Q: What does HSE06-D3(BJ)//r2SCAN+rVV10 with a ωB97M-V cluster correction give for the etch step (*O)SiCl3 + HCl(g) + H2O(g) → *OH + H2O(g) + SiCl4(g) (HCl breaking the last Si-O back bond, with H2O as the proton's relay; once the site has reacted with 2 HCl) on single-silanol-terminated (101) surface of α-cristobalite SiO2 with a hydroxyl density of 4.9 nm⁻² (computational cell spanning 1.63 nm² in the surface plane) (remark: r2SCAN+rVV10 missed its lab check on barriers; a higher saddle may lie on the way; a proton is already shared or passed in the adsorbed state; other bonds change too; the saddle covers only a later part of the step; the saddle covers only part of the step)?
A: The reaction barrier measured from the adsorbed initial state is 1.99 eV and the largest forward energy span between any two states of the reaction profile, including desorption is 1.99 eV.

Q: What does rev-vdW-DF2//r2SCAN+rVV10 give for the etch step (*Ge)2(*GeH)Ge(SH) + H2O(g) → (*Ge)2(*GeH)Ge(OH) + H2S(g) (H2O replacing SH) on Ge(100)-(2×1) bearing one H and one SH per dimer, with the SH groups lined up along one side of the row (site Ge, bonds at the start: S 2.26 Å, Ge 2.45 Å, Ge 2.46 Å, Ge 2.50 Å, 1.28 nm² cell) (remark: r2SCAN+rVV10 missed its lab check on barriers)?
A: The reaction barrier with respect to the adsorbed reactant is 1.10 eV, the relative energy of the transition state, with the separated reactants as zero is 0.71 eV and the energy barrier of the back reaction from the adsorbed products is 0.49 eV.

Task: estimate the HSE06-D3(BJ)//r2SCAN+rVV10 result for the etch step (*Si)2(*SiBr)SiBr + H(g) → (*Si)(*SiBr)SiHBr + *Si• (H• breaking the Si-Si back bond) on Si(100) 2×1 with both atoms of every dimer bearing one Br (simulation cell with a 1.18 nm² cross-section parallel to the surface) (remark: this method missed its lab check on barriers; semilocal DFT tends to lower or remove radicals' barriers; the saddle may be that of another motion).
Answer: reaction barrier with respect to the adsorbed reactant 0.06 eV, relative energy of the transition state, with the separated reactants as zero 0.03 eV, reverse reaction barrier 0.77 eV and largest cumulative energy rise between any state and a later one on the reaction pathway 0.06 eV